Simulation summary

With r2SCAN, we obtain for V₅PdPt₄ in P4/mmm a plasma frequency of 4.07 eV, an RMS Fermi velocity of 3.64 ×10⁵ m/s, a bulk resistivity × electron mean free path of 11.6 ×10⁻¹⁶ Ω m², a minimum unscreened plasma frequency of 3.86 eV, a maximum plasma frequency of 4.17 eV and a ρλ product along the best axis of 10.7 ×10⁻¹⁶ Ω m².
With r2SCAN, we obtain for MgPdAl₂ in Cmcm a plasma frequency of 5.97 eV, an RMS Fermi velocity of 8.93 ×10⁵ m/s, a bulk resistivity × electron mean free path of 13.1 ×10⁻¹⁶ Ω m², a minimum unscreened plasma frequency of 4.60 eV, a maximum plasma frequency of 6.68 eV and a ρλ product along the best axis of 11.0 ×10⁻¹⁶ Ω m².
Calculations on Y2ZnGe2 in C2/m with r2SCAN yield a plasma frequency of 1.91 eV, an RMS Fermi velocity of 2.95 ×10⁵ m/s, a bulk resistivity × electron mean free path of 44.2 ×10⁻¹⁶ Ω m², a minimum unscreened plasma frequency of 1.71 eV, a maximum plasma frequency of 2.02 eV and a ρλ product along the best axis of 38.6 ×10⁻¹⁶ Ω m².
With r2SCAN, we obtain for La2Ir3ZnP4 in P-4m2 a plasma frequency of 4.13 eV, an RMS Fermi velocity of 5.88 ×10⁵ m/s, a bulk resistivity × electron mean free path of 17.5 ×10⁻¹⁶ Ω m², a minimum unscreened plasma frequency of 2.80 eV, a maximum plasma frequency of 4.65 eV and a ρλ product along the best axis of 14.0 ×10⁻¹⁶ Ω m².
With r2SCAN, we obtain for Nb4GaC2Sb in P-6m2 a plasma frequency of 4.27 eV, an RMS Fermi velocity of 5.59 ×10⁵ m/s, a bulk resistivity × electron mean free path of 16.2 ×10⁻¹⁶ Ω m², a minimum unscreened plasma frequency of 2.55 eV, a maximum plasma frequency of 4.90 eV and a ρλ product along the best axis of 12.8 ×10⁻¹⁶ Ω m².
With r2SCAN, we obtain for Ca₂Ni₄AlSn₃ in P4̄m2 a plasma frequency of 4.59 eV, an RMS Fermi velocity of 4.97 ×10⁵ m/s, a bulk resistivity × electron mean free path of 12.0 ×10⁻¹⁶ Ω m², a minimum unscreened plasma frequency of 3.79 eV, a maximum plasma frequency of 4.94 eV and a ρλ product along the best axis of 10.0 ×10⁻¹⁶ Ω m².
With r2SCAN, we obtain for La₂Ir₅Zn₅ in Pmmm a plasma frequency of 4.44 eV, an RMS Fermi velocity of 4.65 ×10⁵ m/s, a bulk resistivity × electron mean free path of 13.1 ×10⁻¹⁶ Ω m², a minimum unscreened plasma frequency of 2.92 eV, a maximum plasma frequency of 6.16 eV and a ρλ product along the best axis of 7.56 ×10⁻¹⁶ Ω m².
With r2SCAN, we obtain for CuAg6 in C2/m a plasma frequency of 8.54 eV, an RMS Fermi velocity of 13.3 ×10⁵ m/s, a bulk resistivity × electron mean free path of 9.19 ×10⁻¹⁶ Ω m², a minimum unscreened plasma frequency of 8.37 eV, a maximum plasma frequency of 8.72 eV and a ρλ product along the best axis of 8.97 ×10⁻¹⁶ Ω m².
Calculations on Yb₃Ge₈ in P1̄ with r2SCAN yield a plasma frequency of 1.79 eV, an RMS Fermi velocity of 2.08 ×10⁵ m/s, a bulk resistivity × electron mean free path of 35.1 ×10⁻¹⁶ Ω m², a minimum unscreened plasma frequency of 1.60 eV, a maximum plasma frequency of 2.01 eV and a ρλ product along the best axis of 28.9 ×10⁻¹⁶ Ω m².
With r2SCAN, we obtain for Bi₂InS₄ in Pbam a plasma frequency of 2.65 eV, an RMS Fermi velocity of 3.99 ×10⁵ m/s, a bulk resistivity × electron mean free path of 29.9 ×10⁻¹⁶ Ω m², a minimum unscreened plasma frequency of 2.33 eV, a maximum plasma frequency of 2.87 eV and a ρλ product along the best axis of 24.9 ×10⁻¹⁶ Ω m².
With r2SCAN, we obtain for Ta₆CrMn₅ in Cmmm a plasma frequency of 4.23 eV, an RMS Fermi velocity of 4.43 ×10⁵ m/s, a bulk resistivity × electron mean free path of 14.8 ×10⁻¹⁶ Ω m², a minimum unscreened plasma frequency of 4.12 eV, a maximum plasma frequency of 4.34 eV and a ρλ product along the best axis of 14.3 ×10⁻¹⁶ Ω m².
With r2SCAN, we obtain for Nb₄W₃Rh in Pmmm a plasma frequency of 4.99 eV, an RMS Fermi velocity of 4.94 ×10⁵ m/s, a bulk resistivity × electron mean free path of 11.1 ×10⁻¹⁶ Ω m², a minimum unscreened plasma frequency of 4.79 eV, a maximum plasma frequency of 5.32 eV and a ρλ product along the best axis of 10.0 ×10⁻¹⁶ Ω m².
Calculations on RhSe₂ in Pnnm with r2SCAN yield a plasma frequency of 4.16 eV, an RMS Fermi velocity of 4.00 ×10⁵ m/s, a bulk resistivity × electron mean free path of 12.2 ×10⁻¹⁶ Ω m², a minimum unscreened plasma frequency of 3.85 eV, a maximum plasma frequency of 4.35 eV and a ρλ product along the best axis of 11.5 ×10⁻¹⁶ Ω m².
Calculations on Ti₂Co₃Ga₂ in R3̄m with r2SCAN yield a plasma frequency of 2.65 eV, an RMS Fermi velocity of 3.48 ×10⁵ m/s, a bulk resistivity × electron mean free path of 25.2 ×10⁻¹⁶ Ω m², a minimum unscreened plasma frequency of 2.34 eV, a maximum plasma frequency of 2.79 eV and a ρλ product along the best axis of 22.7 ×10⁻¹⁶ Ω m².
Calculations on MgPd₂Au in P4/mmm with r2SCAN yield a plasma frequency of 6.10 eV, an RMS Fermi velocity of 7.35 ×10⁵ m/s, a bulk resistivity × electron mean free path of 11.1 ×10⁻¹⁶ Ω m², a minimum unscreened plasma frequency of 5.83 eV, a maximum plasma frequency of 6.60 eV and a ρλ product along the best axis of 10.0 ×10⁻¹⁶ Ω m².
With r2SCAN, we obtain for Y6AuZn5 in Cmmm a plasma frequency of 3.33 eV, an RMS Fermi velocity of 3.47 ×10⁵ m/s, a bulk resistivity × electron mean free path of 16.6 ×10⁻¹⁶ Ω m², a minimum unscreened plasma frequency of 3.13 eV, a maximum plasma frequency of 3.60 eV and a ρλ product along the best axis of 14.4 ×10⁻¹⁶ Ω m².